Relaxed structures from a DFT study of these cases:
- Al on Si's site with added H near the interface of nitrided SiO2 on the polar faces of 4H-SiC
- Al on Si's site near the interface of nitrided SiO2 on the polar faces of 4H-SiC

They can include metastable forms and reference structures, such as a clean host or a free molecule. Learned potentials proposed many of the starting structures, and made any amorphous part.

A periodic cell (AlC83H4N13O62Si121), relaxed in HSE06:
284
Lattice="11.0972 0 0 -0.4268 11.089 0 -0.4669 -0.38 26.8402" pbc="T T T"
C 7.99 0.7 0.557
C 2.032 2.059 0.731
C 3.289 7.289 0.703
C 0.205 7.943 0.691
C 10.131 2.937 0.817
C 6.337 6.517 0.763
N 5.008 1.376 0.944
C 1.215 5.058 0.882
N 8.374 8.786 0.906
N 5.406 9.565 0.888
N 10.545 10.969 0.916
N 7.096 3.607 0.989
N 4.194 4.283 0.992
N 9.249 5.823 1.024
N 2.451 10.248 0.96
Si 9.732 1.132 1.327
Si 5.027 7.854 1.304
Si 1.992 8.549 1.346
Si 10.046 9.286 1.313
Si 7.104 10.006 1.274
Si 1.578 0.322 1.379
Si 6.683 1.902 1.368
Si 3.762 2.588 1.383
Si 0.767 3.331 1.443
Si 8.776 4.135 1.45
Si 2.946 5.515 1.443
Si 8.047 7.076 1.419
Si 4.14 10.757 1.384
Si 5.843 4.777 1.452
Si -0.161 6.248 1.483
C 9.684 1.133 3.226
C 4.992 7.774 3.212
C 1.992 8.497 3.239
C 10.126 9.238 3.221
C 7.129 10.03 3.197
C 1.578 0.378 3.263
C 6.711 1.856 3.254
C 3.713 2.591 3.273
C 0.746 3.333 3.306
C 8.831 4.088 3.312
C 5.856 4.829 3.314
C 2.882 5.565 3.307
C -0.12 6.288 3.33
C 7.978 7.057 3.289
C 4.141 10.733 3.265
Si 6.276 0.141 3.89
Si 3.287 0.869 3.904
Si 0.3 1.604 3.896
Si 8.407 2.352 3.9
Si 5.427 3.09 3.908
Si 2.454 3.83 3.923
Si 10.547 4.561 3.932
Si 7.556 5.329 3.931
Si 4.583 6.064 3.916
Si 1.59 6.787 3.918
Si 9.688 7.539 3.915
Si 6.698 8.299 3.87
Si 3.708 9.006 3.875
Si 0.721 9.738 3.884
Si 8.838 10.486 3.856
C 6.274 0.139 5.786
C 3.289 0.874 5.793
C 0.299 1.608 5.783
C 8.411 2.352 5.788
C 5.432 3.095 5.793
C 2.447 3.835 5.801
C 10.547 4.571 5.807
C 7.556 5.326 5.807
C 4.58 6.065 5.798
C 1.586 6.793 5.803
C 9.686 7.539 5.797
C 6.694 8.284 5.774
C 3.709 9.005 5.779
C 0.726 9.737 5.778
C 8.835 10.48 5.758
Si 1.58 0.371 6.402
Si 9.688 1.11 6.396
Si 6.706 1.861 6.418
Si 3.727 2.602 6.412
Si 0.735 3.337 6.409
Si 8.832 4.086 6.407
Si 5.851 4.825 6.423
Si 2.876 5.565 6.415
Si -0.13 6.307 6.412
Si 7.977 7.052 6.419
Si 4.994 7.786 6.419
Si 2.006 8.515 6.427
Si 10.116 9.26 6.415
Si 7.127 10 6.407
Si 4.139 10.73 6.416
C 1.582 0.368 8.279
C 9.688 1.106 8.271
C 6.704 1.865 8.305
C 3.733 2.607 8.287
C 0.734 3.342 8.286
C 8.825 4.093 8.277
C 5.846 4.825 8.308
C 2.878 5.566 8.289
C -0.136 6.315 8.285
C 7.979 7.047 8.308
C 4.992 7.781 8.307
C 2.004 8.514 8.322
C 10.116 9.264 8.305
C 7.123 9.998 8.297
C 4.135 10.729 8.311
Si -0.119 -0.102 8.937
Si 7.984 0.632 8.93
Si 4.994 1.368 8.936
Si 2.034 2.084 8.88
Si 10.09 2.841 8.86
Si 7.129 3.596 8.932
Si 4.142 4.331 8.943
Si 1.163 5.103 8.882
Si 9.266 5.809 8.928
Si 6.271 6.55 8.941
Si 8.407 8.775 8.934
Si 5.416 9.498 8.944
Si 3.288 7.282 8.953
Si 0.29 8.027 8.954
Si 2.425 10.238 8.959
C 2.044 2.081 10.734
C 10.082 2.841 10.705
C 1.165 5.12 10.738
C -0.112 -0.091 10.838
C 7.984 0.638 10.823
C 4.988 1.369 10.829
C 7.135 3.602 10.824
C 4.146 4.335 10.849
C 9.269 5.806 10.828
C 6.274 6.549 10.836
C 8.404 8.783 10.819
C 5.407 9.488 10.842
C 3.282 7.272 10.852
C 0.275 8.026 10.86
C 2.415 10.233 10.869
Si 0.731 3.347 11.126
Si 9.706 1.148 11.428
Si 6.696 1.877 11.432
Si 8.864 4.068 11.428
Si 7.989 7.054 11.43
Si 7.112 10.004 11.445
Si 1.588 0.415 11.507
Si 3.703 2.608 11.452
Si 5.863 4.827 11.47
Si 2.844 5.547 11.482
Si -0.123 6.285 11.478
Si 4.984 7.755 11.489
Si 1.986 8.491 11.496
Si 10.102 9.286 11.479
Si 4.131 10.728 11.458
C 0.727 3.364 12.848
C 9.723 1.179 13.324
C 6.679 1.89 13.301
C 8.9 4.054 13.345
C 7.995 7.056 13.299
C 7.088 10.021 13.33
C 4.122 10.715 13.35
C 3.701 2.633 13.359
C 5.906 4.837 13.386
C 2.825 5.497 13.426
C -0.135 6.264 13.432
C 4.979 7.722 13.416
C 2.014 8.43 13.365
C 10.033 9.301 13.361
C 1.605 0.516 13.453
Si 6.241 0.166 13.928
Si 0.358 1.869 13.856
Si 8.405 2.36 13.911
Si 2.21 3.741 13.866
Si -0.377 4.4 13.877
Si 7.662 5.333 13.905
Si 9.672 7.596 13.935
Si 3.682 8.973 13.919
Si 8.789 10.554 13.923
Si 3.328 0.916 13.976
Si 5.423 3.137 13.974
Si 4.552 5.963 14.044
Si 1.568 6.737 14.049
Si 6.703 8.27 13.957
Al 0.717 9.776 14.016
C 0.732 3.317 15.161
H 6.732 8.27 15.44
O 7.959 5.447 15.523
O 3.623 0.976 15.617
O 8.381 2.191 15.553
O 3.496 8.937 15.563
O 8.546 10.739 15.568
N 6.29 0.415 15.674
N 5.368 3.108 15.74
O 4.536 5.677 15.692
N 9.56 7.754 15.676
N 1.576 6.822 15.861
N 0.775 9.484 16.027
Si 7.913 0.754 16.17
H 0.716 3.283 16.249
Si 5.049 1.471 16.269
Si 2.206 8.365 16.33
Si 8.993 6.295 16.417
H 0.944 10.401 16.445
Si 5.007 4.494 16.721
O 10.353 5.413 16.714
Si 10.434 8.706 16.791
Si 0.594 6.226 17.198
O 6.117 5.178 17.701
O 8.219 6.772 17.725
O 7.915 0.856 17.753
O 3.923 3.924 17.833
O -0.003 7.625 17.799
O 4.91 1.513 17.889
O 2.647 8.322 17.855
O 9.737 9.661 17.879
Si 6.88 6.344 18.51
O 1.167 5.623 18.615
Si 4 2.574 18.737
O 5.966 7.67 18.699
O 0.305 0.608 18.799
O 2.524 1.944 18.924
Si 7.617 0.393 19.257
O 6.046 10.33 19.317
O 2.065 10.368 19.319
Si 10.003 10.472 19.25
Si 2.493 8.809 19.377
Si 1.744 0.701 19.548
Si 5.556 8.833 19.748
O 9.008 -0.194 19.797
O 7.454 5.804 19.911
Si 0.689 6.346 20.034
O 3.966 8.78 20.018
O 7.385 1.736 20.117
O 10.152 6.186 20.128
O 1.445 7.806 20.105
O 4.593 2.772 20.217
O -0.386 9.818 20.585
Si 8.804 5.501 20.749
O 8.913 3.873 20.854
O 1.452 0.841 21.142
O 6.249 8.451 21.145
Si 7.892 2.701 21.326
O 1.194 5.636 21.403
Si 5.109 2.606 21.736
Si 0.216 10.691 21.841
O 6.523 3.386 21.875
O 5.437 1.075 22.168
O 8.561 6.111 22.214
O 7.652 10.39 22.166
O 8.607 1.827 22.488
Si 6.635 9.197 22.509
O 3.973 3.114 22.748
O 10.541 0.114 22.765
O 1.256 9.924 22.812
Si 8.976 0.337 23.004
Si 1.289 5.767 23.008
O 5.348 9.818 23.25
Si 5.296 0.235 23.544
Si 7.733 6.586 23.495
O 2.331 6.912 23.457
O 7.343 8.137 23.451
O 1.834 4.361 23.551
O 6.403 5.686 23.684
O -0.099 6.107 23.748
O 3.737 0.202 23.878
Si 3.186 3.654 24.041
Si 2.041 10.357 24.171
O 8.628 0.018 24.567
O 4.582 7.306 24.664
O 6.152 0.864 24.785
O 4.202 4.671 24.776
Si 5.292 5.858 24.833
O 8.643 6.518 24.807
Si 2.99 7.516 24.794
O 2.562 9.047 24.929
O 1.52 0.136 25.137
O 2.653 2.529 25.072
Si 10.129 6.041 25.112
O -0.044 2.162 25.23
O 8.284 2.36 25.362
Si 7.611 0.863 25.524
O 9.986 4.464 25.485
Si 1.432 1.654 25.698
Si 9.742 2.907 25.844
O 2.552 6.71 26.138
O -0.296 7.137 26.138
O 6.1 5.88 26.221
H 0.789 4.682 26.634

A periodic cell (AlC83H4N13O62Si121, charge -1, net moment 1 μB), relaxed in HSE06:
284
Lattice="11.0972 0 0 -0.4268 11.089 0 -0.4669 -0.38 26.8402" pbc="T T T"
C 7.986 0.691 0.56
C 2.027 2.05 0.733
C 3.283 7.279 0.704
C 0.198 7.931 0.694
C 10.127 2.927 0.823
C 6.33 6.505 0.765
N 5.003 1.366 0.949
C 1.211 5.047 0.887
N 8.37 8.774 0.911
N 5.402 9.554 0.892
N 10.54 10.957 0.921
N 7.092 3.597 0.996
N 4.191 4.273 0.997
N 9.243 5.81 1.03
N 2.446 10.237 0.964
Si 9.727 1.121 1.332
Si 5.021 7.842 1.307
Si 10.042 9.274 1.32
Si 7.1 9.995 1.279
Si 1.574 0.312 1.382
Si 6.679 1.891 1.374
Si 3.757 2.578 1.389
Si 0.762 3.32 1.45
Si 2.942 5.505 1.448
Si 8.042 7.063 1.424
Si 1.987 8.537 1.35
Si 4.135 10.746 1.389
Si 8.772 4.124 1.458
Si 5.838 4.766 1.461
Si -0.165 6.236 1.488
C 9.68 1.122 3.23
C 4.988 7.76 3.215
C 1.987 8.484 3.243
C 10.122 9.225 3.226
C 7.126 10.018 3.2
C 1.574 0.368 3.266
C 6.707 1.845 3.26
C 3.709 2.58 3.277
C 0.743 3.322 3.311
C 8.828 4.075 3.319
C 5.852 4.817 3.321
C 2.878 5.552 3.311
C -0.124 6.275 3.334
C 7.975 7.043 3.294
C 4.138 10.722 3.267
Si 6.273 0.129 3.895
Si 3.283 0.858 3.91
Si 0.296 1.593 3.905
Si 8.404 2.341 3.909
Si 5.422 3.077 3.917
Si 2.45 3.817 3.933
Si 10.544 4.549 3.943
Si 7.554 5.315 3.942
Si 4.578 6.05 3.926
Si 1.586 6.774 3.926
Si 9.686 7.524 3.924
Si 6.695 8.285 3.875
Si 3.705 8.994 3.879
Si 0.719 9.728 3.89
Si 8.835 10.476 3.863
C 6.273 0.127 5.787
C 3.286 0.862 5.796
C 0.297 1.596 5.79
C 8.408 2.339 5.796
C 5.426 3.082 5.799
C 2.442 3.821 5.81
C 10.546 4.556 5.816
C 7.556 5.31 5.816
C 4.574 6.049 5.807
C 1.584 6.777 5.809
C 9.687 7.522 5.804
C 6.693 8.269 5.774
C 3.708 8.992 5.778
C 0.724 9.727 5.78
C 8.834 10.47 5.763
Si 1.579 0.362 6.414
Si 9.687 1.101 6.41
Si 6.702 1.849 6.426
Si 3.721 2.587 6.427
Si 0.731 3.323 6.427
Si 8.832 4.07 6.426
Si 5.849 4.811 6.435
Si 2.868 5.548 6.434
Si -0.128 6.289 6.432
Si 7.977 7.036 6.428
Si 4.993 7.772 6.423
Si 2.004 8.502 6.428
Si 10.115 9.246 6.42
Si 7.125 9.986 6.41
Si 4.138 10.718 6.419
C 1.584 0.361 8.288
C 9.687 1.099 8.285
C 6.699 1.856 8.307
C 3.725 2.593 8.299
C 0.731 3.325 8.3
C 8.831 4.075 8.295
C 5.849 4.809 8.315
C 2.867 5.546 8.309
C -0.129 6.291 8.306
C 7.98 7.031 8.311
C 4.992 7.765 8.302
C 2.004 8.501 8.311
C 10.116 9.247 8.3
C 7.122 9.981 8.291
C 4.138 10.718 8.305
Si -0.119 -0.12 8.938
Si 7.976 0.616 8.927
Si 4.99 1.357 8.946
Si 2.023 2.081 8.916
Si 10.102 2.831 8.9
Si 7.135 3.583 8.949
Si 1.156 5.065 8.934
Si 9.266 5.794 8.947
Si 6.271 6.537 8.949
Si 8.408 8.76 8.938
Si 5.415 9.483 8.943
Si 4.145 4.316 8.957
Si 3.287 7.27 8.951
Si 0.293 8.014 8.957
Si 2.43 10.222 8.954
C -0.112 -0.112 10.822
C 7.966 0.617 10.804
C 4.985 1.361 10.835
C 2.034 2.075 10.776
C 10.096 2.827 10.757
C 7.149 3.59 10.841
C 1.156 5.064 10.811
C 9.272 5.794 10.84
C 6.276 6.537 10.836
C 3.283 7.263 10.831
C 0.281 8.014 10.848
C 8.404 8.768 10.814
C 5.404 9.472 10.832
C 2.427 10.211 10.842
C 4.154 4.322 10.851
Si 0.725 3.299 11.303
Si 9.684 1.109 11.406
Si 6.697 1.863 11.438
Si 7.989 7.043 11.441
Si 7.106 9.983 11.441
Si 1.601 0.372 11.493
Si 3.703 2.603 11.475
Si 8.878 4.063 11.472
Si 5.87 4.816 11.482
Si 2.859 5.548 11.479
Si -0.122 6.288 11.495
Si 4.98 7.742 11.489
Si 1.991 8.48 11.496
Si 10.107 9.27 11.484
Si 4.13 10.714 11.457
C 0.712 3.258 13.086
C 9.667 1.112 13.262
C 6.69 1.881 13.302
C 7.996 7.047 13.301
C 2.022 8.42 13.341
C 10.034 9.294 13.346
C 7.068 9.995 13.318
C 4.123 10.71 13.338
C 1.63 0.434 13.375
C 3.709 2.636 13.382
C 8.928 4.061 13.405
C 5.915 4.828 13.389
C 2.856 5.525 13.372
C -0.125 6.297 13.41
C 4.98 7.717 13.408
Si 6.236 0.153 13.924
Si 0.291 1.608 13.86
Si 8.421 2.341 13.912
Si 2.284 3.822 13.911
Si 7.662 5.335 13.934
Si 3.671 8.966 13.923
Si 8.764 10.509 13.905
Si 3.313 0.897 13.966
Si 5.436 3.127 13.983
Si -0.338 4.496 13.963
Si 4.56 5.965 14.032
Si 9.672 7.606 13.95
Si 6.695 8.255 13.955
Si 1.586 6.745 14.064
Al 0.724 9.743 14.094
H 0.222 1.699 15.339
C 1.031 4.119 15.32
H 6.713 8.265 15.436
O 8.396 2.162 15.549
O 3.483 8.934 15.55
O 8.518 10.71 15.544
O 3.618 0.978 15.598
O 7.915 5.488 15.55
N 6.282 0.405 15.667
N 5.379 3.096 15.747
O 4.535 5.655 15.674
N 9.521 7.788 15.674
N 1.608 6.816 15.85
N 0.76 9.454 15.95
Si 7.909 0.728 16.161
Si 5.037 1.455 16.261
H 0.964 3.761 16.343
Si 2.123 8.451 16.306
Si 8.947 6.366 16.439
Si 4.997 4.484 16.717
Si -0.587 8.763 16.732
O 10.277 5.459 16.758
Si 0.588 6.231 17.15
O 7.901 0.831 17.746
O 6.089 5.173 17.713
O 8.146 6.838 17.735
O 3.909 3.908 17.824
O 0.014 7.638 17.761
O 2.643 8.349 17.827
O 4.883 1.493 17.882
O 9.741 9.645 17.865
Si 6.832 6.355 18.516
O 1.14 5.618 18.59
Si 3.97 2.555 18.722
O 5.884 7.651 18.728
O 0.229 0.649 18.844
O 2.486 1.954 18.917
Si 7.597 0.359 19.244
Si 9.978 10.452 19.227
Si 2.447 8.824 19.335
O 6 10.323 19.311
O 2.011 10.382 19.315
Si 1.693 0.711 19.531
O 8.966 -0.262 19.79
Si 5.489 8.836 19.753
O 7.423 5.804 19.912
Si 0.662 6.356 19.989
O 3.905 8.807 20.031
O 7.378 1.707 20.109
O 10.123 6.185 20.113
O 1.412 7.814 20.082
O 4.57 2.74 20.207
O -0.41 9.817 20.584
Si 8.783 5.493 20.727
O 8.891 3.863 20.831
O 1.438 0.847 21.142
O 6.191 8.463 21.154
Si 7.879 2.685 21.305
O 1.164 5.653 21.379
Si 5.094 2.583 21.72
Si 0.2 10.693 21.823
O 6.507 3.366 21.857
O 5.425 1.056 22.173
O 8.549 6.081 22.209
O 7.631 10.385 22.175
O 8.594 1.823 22.481
Si 6.613 9.191 22.51
O 3.969 3.097 22.745
O 10.529 0.108 22.767
O 1.239 9.928 22.809
Si 8.965 0.334 22.996
Si 1.275 5.766 22.977
O 5.345 9.811 23.289
O 7.332 8.12 23.434
O 1.824 4.356 23.515
Si 7.723 6.57 23.483
O 2.322 6.899 23.453
Si 5.286 0.229 23.555
O 6.39 5.675 23.687
O -0.103 6.099 23.747
O 3.727 0.195 23.895
Si 3.17 3.65 24.021
Si 2.025 10.351 24.165
O 8.619 0.022 24.566
O 4.568 7.299 24.672
O 6.139 0.87 24.795
O 4.181 4.668 24.766
Si 5.277 5.848 24.832
O 8.634 6.507 24.797
Si 2.973 7.506 24.79
O 2.541 9.036 24.923
O 1.511 0.13 25.143
O 2.631 2.535 25.064
Si 10.121 6.035 25.105
O -0.055 2.154 25.236
O 8.273 2.361 25.372
Si 7.602 0.861 25.524
O 9.982 4.459 25.491
Si 1.423 1.649 25.697
Si 9.734 2.902 25.849
O 2.538 6.703 26.14
O -0.309 7.129 26.139
O 6.085 5.862 26.224
H 0.783 4.671 26.638

A periodic cell (AlC83H4N13O62Si121, charge -2), relaxed in HSE06:
284
Lattice="11.0972 0 0 -0.4268 11.089 0 -0.4669 -0.38 26.8402" pbc="T T T"
C 7.99 0.707 0.569
C 2.033 2.067 0.736
C 3.286 7.288 0.689
C 0.201 7.942 0.678
C 10.132 2.943 0.828
C 6.331 6.518 0.754
C 1.215 5.061 0.891
N 8.372 8.789 0.911
N 5.405 9.57 0.894
N 10.544 10.973 0.925
N 5.007 1.383 0.955
N 7.096 3.612 1
N 4.195 4.288 1
N 9.245 5.823 1.03
N 2.45 10.254 0.967
Si 9.731 1.137 1.339
Si 5.022 7.855 1.302
Si 1.991 8.55 1.34
Si 10.045 9.288 1.318
Si 7.103 10.012 1.284
Si 1.578 0.329 1.387
Si 6.683 1.907 1.382
Si 3.761 2.594 1.395
Si 8.043 7.076 1.421
Si 4.139 10.763 1.393
Si 0.767 3.336 1.456
Si 8.776 4.138 1.463
Si 5.842 4.782 1.462
Si 2.946 5.52 1.45
Si -0.163 6.251 1.484
C 9.684 1.139 3.236
C 4.991 7.776 3.212
C 1.99 8.499 3.237
C 10.125 9.241 3.226
C 7.129 10.035 3.204
C 1.577 0.386 3.269
C 6.711 1.863 3.266
C 3.712 2.597 3.283
C 0.746 3.339 3.317
C 8.832 4.092 3.324
C 5.855 4.835 3.323
C 2.881 5.569 3.313
C -0.121 6.292 3.332
C 7.976 7.059 3.292
C 4.141 10.739 3.271
Si 6.276 0.147 3.902
Si 3.285 0.876 3.917
Si 0.299 1.611 3.913
Si 8.407 2.358 3.919
Si 5.425 3.095 3.925
Si 2.452 3.835 3.941
Si 10.547 4.567 3.95
Si 7.557 5.332 3.948
Si 4.58 6.068 3.93
Si 1.588 6.791 3.929
Si 9.689 7.541 3.926
Si 6.698 8.302 3.878
Si 3.708 9.01 3.881
Si 0.722 9.744 3.892
Si 8.839 10.493 3.87
C 6.276 0.147 5.792
C 3.288 0.882 5.801
C 0.298 1.617 5.797
C 8.411 2.359 5.804
C 5.427 3.101 5.806
C 2.443 3.84 5.816
C 10.548 4.576 5.822
C 7.559 5.328 5.821
C 4.576 6.067 5.811
C 1.586 6.797 5.811
C 9.69 7.541 5.807
C 6.696 8.288 5.775
C 3.71 9.011 5.778
C 0.727 9.747 5.783
C 8.837 10.491 5.768
Si 1.58 0.383 6.426
Si 9.69 1.122 6.426
Si 6.703 1.87 6.439
Si 3.72 2.606 6.439
Si 0.732 3.342 6.441
Si 8.836 4.088 6.44
Si 5.851 4.83 6.445
Si 2.868 5.568 6.444
Si -0.125 6.308 6.442
Si 7.98 7.056 6.437
Si 4.995 7.791 6.429
Si 2.007 8.522 6.435
Si 10.118 9.266 6.427
Si 7.128 10.005 6.418
Si 4.141 10.738 6.427
C 1.583 0.387 8.298
C 9.689 1.124 8.299
C 6.7 1.878 8.316
C 3.721 2.613 8.309
C 0.731 3.346 8.312
C 8.835 4.094 8.307
C 5.85 4.829 8.321
C 2.866 5.565 8.315
C -0.127 6.311 8.314
C 7.982 7.052 8.315
C 4.994 7.787 8.303
C 2.006 8.523 8.312
C 10.118 9.27 8.303
C 7.124 10.003 8.296
C 4.141 10.742 8.309
Si 7.977 0.639 8.941
Si 2.019 2.107 8.944
Si 10.109 2.855 8.932
Si 8.41 8.782 8.948
Si -0.118 -0.099 8.955
Si 4.989 1.383 8.961
Si 7.138 3.606 8.965
Si 4.145 4.335 8.967
Si 1.156 5.081 8.955
Si 9.268 5.815 8.962
Si 6.272 6.558 8.957
Si 3.289 7.29 8.958
Si 0.294 8.036 8.966
Si 5.416 9.505 8.952
Si 2.431 10.248 8.958
C -0.113 -0.091 10.836
C 7.966 0.642 10.814
C 4.981 1.395 10.847
C 2.024 2.104 10.807
C 10.104 2.854 10.793
C 1.154 5.08 10.829
C 9.273 5.817 10.848
C 6.275 6.559 10.839
C 3.284 7.283 10.83
C 0.283 8.039 10.847
C 8.406 8.791 10.82
C 5.405 9.497 10.836
C 2.43 10.244 10.835
C 7.153 3.616 10.852
C 4.154 4.341 10.851
Si 9.683 1.132 11.431
Si 0.727 3.327 11.385
Si 1.599 0.391 11.514
Si 6.697 1.891 11.454
Si 3.693 2.636 11.512
Si 8.88 4.093 11.508
Si 5.865 4.837 11.491
Si 2.86 5.562 11.488
Si -0.12 6.313 11.51
Si 7.99 7.065 11.451
Si 4.979 7.764 11.499
Si 1.996 8.514 11.486
Si 10.11 9.289 11.504
Si 7.108 10.006 11.452
Si 4.131 10.745 11.461
C 0.709 3.294 13.185
C 9.664 1.132 13.283
C 6.691 1.91 13.313
C 7.993 7.067 13.302
C 2.034 8.475 13.308
C 7.071 10.018 13.323
C 4.127 10.749 13.331
C 1.626 0.447 13.39
C 3.687 2.679 13.419
C 8.924 4.099 13.441
C 5.898 4.847 13.386
C 2.856 5.547 13.358
C -0.111 6.332 13.401
C 4.979 7.741 13.411
C 10.033 9.308 13.363
Si 6.238 0.178 13.924
Si 0.289 1.617 13.894
Si 8.422 2.373 13.936
Si 7.632 5.361 13.944
Si 3.675 9.007 13.916
Si 8.768 10.522 13.926
Si 3.307 0.928 13.974
Si 5.424 3.148 13.996
Si 2.243 3.906 14.047
Si 4.546 5.985 14.04
Si 1.623 6.804 14.024
Si 9.675 7.611 13.967
Si 6.696 8.276 13.962
Si -0.328 4.557 14.054
Al 0.725 9.75 14.133
H 0.21 1.622 15.372
H 6.712 8.294 15.44
O 3.494 9.011 15.533
O 3.611 0.986 15.605
O 8.391 2.17 15.57
C 0.989 4.335 15.566
O 7.777 5.54 15.558
O 8.515 10.716 15.562
N 6.281 0.412 15.666
O 4.532 5.646 15.676
N 1.728 6.848 15.747
N 9.508 7.745 15.679
N 5.381 3.096 15.758
H 0.699 3.379 16.011
N 0.767 9.41 15.976
Si 7.904 0.732 16.169
Si 5.033 1.455 16.262
Si 2.159 8.423 16.29
Si 8.894 6.334 16.449
Si 4.975 4.474 16.727
O 10.121 5.339 16.729
Si -0.485 8.554 16.761
Si 0.701 5.801 16.86
O 0.147 7.327 17.607
O 6.048 5.153 17.744
O 8.083 6.863 17.729
O 7.892 0.807 17.756
O 3.886 3.874 17.823
O 2.744 8.35 17.793
O 4.874 1.471 17.881
O 9.88 9.384 17.967
O 1.161 5.384 18.494
Si 6.8 6.343 18.525
Si 3.931 2.515 18.706
O 5.83 7.617 18.769
O 0.174 0.551 18.867
O 2.454 1.886 18.885
Si 7.595 0.276 19.234
Si 2.436 8.764 19.292
O 1.966 10.316 19.304
O 5.945 10.298 19.301
Si 9.987 10.306 19.254
Si 1.659 0.648 19.508
O 8.501 10.636 19.727
Si 0.656 6.249 19.789
Si 5.438 8.817 19.77
O 7.405 5.774 19.91
O 1.383 7.725 19.949
O 10.111 6.104 20.008
O 7.426 1.608 20.137
O 3.859 8.778 20.074
O 4.53 2.679 20.202
Si 8.792 5.45 20.673
O -0.426 9.758 20.662
O 8.882 3.818 20.801
O 1.434 0.812 21.127
O 6.165 8.481 21.171
Si 7.886 2.642 21.294
O 1.135 5.644 21.288
Si 5.085 2.534 21.699
O 6.499 3.316 21.817
Si 0.205 10.678 21.845
O 5.421 1.012 22.174
O 8.577 6.038 22.17
O 7.66 10.382 22.187
O 8.599 1.824 22.507
Si 6.637 9.189 22.515
O 3.984 3.054 22.746
O 10.549 0.123 22.798
O 1.25 9.931 22.837
Si 1.274 5.764 22.876
Si 8.982 0.336 23.015
O 5.399 9.805 23.347
O 1.844 4.36 23.433
Si 7.753 6.542 23.439
O 2.317 6.892 23.41
O 7.376 8.097 23.398
Si 5.305 0.217 23.574
O 6.408 5.667 23.672
O -0.079 6.084 23.715
O 3.753 0.17 23.938
Si 3.168 3.654 23.986
Si 2.036 10.341 24.189
O 8.626 0.028 24.586
O 4.562 7.289 24.635
O 4.186 4.667 24.735
O 6.149 0.894 24.804
Si 5.285 5.847 24.807
O 8.656 6.481 24.763
Si 2.963 7.48 24.758
O 2.527 9.008 24.935
O 2.613 2.561 25.049
Si 10.151 6.034 25.073
O 1.532 0.133 25.167
O -0.058 2.143 25.243
O 8.28 2.377 25.38
Si 7.609 0.877 25.532
O 10.014 4.464 25.494
Si 1.429 1.658 25.698
Si 9.744 2.912 25.853
O 2.552 6.682 26.125
O -0.305 7.137 26.121
O 6.076 5.872 26.211
H 0.79 4.684 26.643
